Simulation summary

Q: What does DFT (PBEsol) give for hcp Hf in P63/mmc (+0.5% biaxial strain in the (10-10) plane)?
A: The average DOS within approximately ±0.2 eV of the Fermi level is 0.820 states/eV per atom, the average band velocity magnitude at E_F is 3.867 10⁵ m/s, the free-carrier plasma energy averaged over all directions is 4.188 eV, the product of resistivity and electron mean free path, averaged over directions is 13.84 10⁻¹⁶ Ω m², the strain energy is 0.817 meV per atom and the average in-plane normal stress (+ tensile, − compressive) is 1.131 GPa.

Task: estimate the DFT (PBEsol) result for CN2Nb2W in Amm2 (under +3% shear between [010] and [001]) (remark: without LO-TO splitting).
Answer: ω_max(Γ) 638 cm-1

Task: estimate the DFT (PBEsol) result for As2Ca in P21/m.
Answer: polycrystalline shear modulus in the Voigt-Reuss-Hill approximation 27.24 GPa, Young's modulus (Voigt–Reuss–Hill average) 69.18 GPa, ν_VRH 0.270, longitudinal wave speed c_L in a polycrystal 4.262 km/s, transverse sound velocity v_t of the polycrystalline aggregate 2.392 km/s and elastic-constant Debye temperature T_D 282.5 K

Q: What does DFT (PBEsol) give for 2H-Ge (+2.4% biaxial strain parallel to (0001))?
A: The strain energy is 12.34 meV per atom and the average in-plane normal stress (+ tensile, − compressive) is 3.486 GPa.

Task: estimate the OFR2 result for WCo2 in Immm.
Answer: cell volume per atom 12 Å3/atom

Q: What does r2SCAN meta-GGA give for LaAgSb in I41md?
A: The average DOS within approximately ±0.2 eV of the Fermi level is 0.608 states/eV per atom, the free-carrier plasma energy averaged over all directions is 2.608 eV, the ħω_p,ab is 2.883 eV, the c-axis unscreened plasma energy is 1.945 eV, the product of resistivity and electron mean free path, averaged over directions is 25.40 10⁻¹⁶ Ω m² and the ρλ figure of merit for basal-plane transport is 20.91 10⁻¹⁶ Ω m².

Q: What does r2SCAN meta-GGA give for chalcopyrite AlGaN2 (ε_biax = -2.25% in the (001) plane, all other strains zero)?
A: The lowest q = 0 optical phonon frequency ν_opt (minus sign if imaginary) is 222.5 cm-1.

Q: What does r2SCAN meta-GGA give for RhSn2 in Fm-3m?
A: The a is 6.348 Å, the crystallographic density D_x is 8.835 g/cm3, the ⟨d_NN⟩ is 2.749 Å and the mean Sn–neighbor distance (4 nearest neighbors) is 2.749 Å.
Experimentally, RhSn2 (CoGe2 type) has a density of 9.39 g/cm³ (low-temperature form).